First-principles data

PBEsol run on As5GaIn6P2 (#160) finished: B0 = 59 GPa
PBEsol run on CuTi4Zn (#123) finished: B0 = 129 GPa
HSE12s run on ordered CuGaTe1.5S0.5 (#5) finished: B0 = 56 GPa
PBEsol run on RbRhS2 (#164) finished: B0 = 72 GPa
PBEsol run on Cu2CdGeS3Se (Cm) finished: B0 = 76 GPa
PBEsol run on CdO6SeZr (#149) finished: B0 = 121 GPa
HSE06 run on CSi3Ti4 (#221) finished: B0 = 144 GPa
r²SCAN run on CaHfN2 (#166) finished: B0 = 184 GPa
HSE06 run on Co2IrNb (#123) finished: B0 = 291 GPa
PET-MAD-S 1.6+D3(BJ) (machine-learned potential) run on Zn3PI3 (Pm) finished: B0 = 31 GPa
MACE-MPA-0 (machine-learned potential) run on Ca6S2Se3Te (#12) finished: B0 = 48 GPa
SevenNet-l3i5 (machine-learned potential) run on SrCuCl4 (I4/mcm) (remark: not the ground state) finished: B0 = 34 GPa
PET-OMAD-S (machine-learned potential) run on Al2PdPt (#225) finished: B0 = 170 GPa
PET-OMAD-S+D3(BJ) (machine-learned potential) run on Mg4S4SeTeZn2 (#8) finished: B0 = 59 GPa
PBEsol run on HfMoP4Ta2 (#25) finished: B0 = 200 GPa
PET-OMAD-S+D3(BJ) (machine-learned potential) run on ordered Al0.2Ga0.8N (#87) finished: B0 = 247 GPa
MACE-MPA-0 (machine-learned potential) run on Al2Mo2Ti (#127) finished: B0 = 214 GPa
MACE-MPA-0 (machine-learned potential) run on CaScCu2Si2 (P-3m1) finished: B0 = 64 GPa
PET-OMat-S (machine-learned potential) run on B2GeMgN4 (#121) finished: B0 = 232 GPa
PET-OMAD-S (machine-learned potential) run on La3S4Y (#65) finished: B0 = 78 GPa
HSE06 run on GeHf2N (#194) finished: B0 = 182 GPa
PET-OMAD-S (machine-learned potential) run on BiAlS3 (P21/m) finished: B0 = 39 GPa
LDA run on AgCd5Pd2 (#65) finished: B0 = 126 GPa
PET-OMat-S (machine-learned potential) run on Sr3SSe2 (Immm) finished: B0 = 44 GPa
PBEsol run on ordered RbSnP0.5Sb0.5 (#156) finished: B0 = 26 GPa
PET-OMat-S (machine-learned potential) run on Ca3La3Al2GaSi3 (C2) finished: B0 = 51 GPa
PBEsol run on Cu2ZnZrSe4 (I-4) finished: B0 = 70 GPa
PBEsol run on RuV7 (#229) finished: B0 = 220 GPa
PBEsol run on AlCoHf4 (#97) finished: B0 = 130 GPa
PBEsol run on Ba4MgS5 (#166) finished: B0 = 50 GPa
PBEsol run on MgTaPt2 (P4/mmm) finished: B0 = 179 GPa
PBEsol run on InNY3 (#221) finished: B0 = 94 GPa